DFT results

HSE06 gives Ni3Sn-type AlLa3 a D(E) averaged from about 0.2 eV below to about 0.2 eV above EF of 0.957 states/eV per atom. HSE06 predicts that WRb2O2F4 (C2/m, monoclinic) has a heat of formation of -2.58 eV/atom. AM05 gives Sr2GeO4 (P21/m) a heat of formation of -2.51 eV/atom. PBEsol gives Li3CdRh2 (Cmmm, orthorhombic) a heat of formation of -0.16 eV/atom. LDA predicts that Ni2Te (Cmcm, orthorhombic) (+1% (010) biaxial strain) has a calculated band gap Eg of 0.00 eV. PBEsol predicts that scandium niobate (C2/m, monoclinic) has a wavenumber of the lowest-lying optical phonon at the Brillouin zone centre (negative if imaginary) of 82.19 cm-1, a mean electronic dielectric constant ε∞ of 4.664 and a long-wavelength refractive index n∞ averaged over polarisation directions of 2.160. PBEsol predicts that WRu4Al3 (I4/mmm) (-2.25% uniaxial strain along [100]) has a calculated band gap Eg of 0.00 eV. r2SCAN gives β-HfMo2O8 (C2/c) (+1% biaxial strain in the (001) plane) a calculated band gap Eg of 3.31 eV. PBEsol+DMFT gives TaNbC2 (Pmmn) a largest long-lived d-shell local moment in the paramagnetic state of 0.040 μB, a largest instantaneous d-electron local moment of 1.655 μB and a ratio of the quasiparticle effective mass to the band mass of 1.033. SevenNet-0 (machine-learned potential) predicts that AgNiMg2 (P4/mmm, tetragonal) has a bulk modulus B0 of 87 GPa. AFQMC predicts that rock-salt gallium nitride has an E_coh of 4.101 eV/atom. In the lab, GaN (P63mc) shows a cohesive energy of 206 kcal/mol, or 4.47 eV per atom. AM05+SOC predicts that TaRuCN (Amm2, orthorhombic) has a calculated band gap Eg of 0.00 eV.